First-principles data

When BaSrPb4Te6 (space group C2/m) (-1.2% uniaxial strain along [010]) is calculated with r²SCAN, the distance from lead to the furthest atom in its first coordination sphere is 3.361 angstrom and the average strain perpendicular to the loading direction is 0.389 %.